Calculated properties

(011)-oriented Mg₆In₅Sn surface (Immm), terminated by half a plane of Sn over Mg / DFT-r2SCAN / WF: 3.8 eV
(101)-oriented YMn₄Al₈ surface (I4/mmm), terminated by half a plane of Al over Al and Mn₂Al₂ / DFT-r2SCAN / WF: 4.3 eV
(100)-oriented Y₃GaN surface (Pm3̄m), terminated by Y₂N over YGa / DFT-r2SCAN / WF: 3.2 eV
La3Pd5Si (Imma), (011) surface, ending in LaPd2 over LaSi / DFT-r2SCAN / WF: 3.1 eV
xifengite (Fe₅Si₃), (101̄0) face, terminated by Si over Fe / DFT-r2SCAN / WF: 4.9 eV
(001)-oriented Sc₂PdAg surface (P4/mmm), terminated by Sc over Pd / DFT-r2SCAN / WF: 3.3 eV
YScNi2Al (Imm2), (011) surface, ending in Sc over Ni / DFT-r2SCAN / WF: 3.4 eV
Nb4Mo3Ru (Pmmm), (011) surface, ending in NbRu over NbMo / DFT-r2SCAN / WF: 3.8 eV
(110)-oriented CoNiAs₄ surface (P2/m), terminated by 2 As over CoNi / DFT-r2SCAN / WF: 5.1 eV
(111)-oriented A15 V₃Ga surface, terminated by half a plane of V over Ga / DFT-r2SCAN / WF: 4.0 eV
Ca2AuZn (Amm2), (011) surface, ending in Ca over Au / DFT-r2SCAN / WF: 2.5 eV
(112̄0)-oriented La₃PdAg₂In₃ surface (P6̄2m), terminated by half a plane of In over In / DFT-r2SCAN / WF: 3.4 eV